DFT results

DFT (LDA) predicts that neutral Ge_S (site 4 of 4) in KLaGeS₄ (P2₁, #4) (28-atom cell, from the pure elements) (remark: doubtful: it includes the strain energy of another functional's geometry) has an E_f of 3.84 eV.
DFT (LDA) gives neutral Mn_N in Mn₆N (C2/m, #12) (28-atom cell, Mn-rich) (remark: doubtful: it includes the strain energy of another functional's geometry) an E_f of 2.00 eV.